DFT results

We ran DFT-r2SCAN on NaNi2O4 [Pc] (remark: the magnetic order is undecided) and found that its magnetic moment is 0.00 μB per atom.
When BiSnSe2Br [C2/m] is calculated with r2SCAN+rVV10, the magnetic moment is 0.00 μB per atom.
When potassium tantalate [Pm-3m] is calculated with DFT-HSE06, the HSE06 bulk modulus is 212 GPa, the shear modulus (HSE06) is 137 GPa and the elastic modulus E at the HSE06 level is 338 GPa. When KTaO3 (Pm-3m) is measured, the bulk modulus is 235 GPa (cubic perovskite, adiabatic), the shear modulus is 124 GPa and the Young's modulus is 316 GPa.
We ran r2SCAN+rVV10 on the (101) surface of CaSbS2Br [Pnma] and found that its E_surf is 0.29 J m⁻².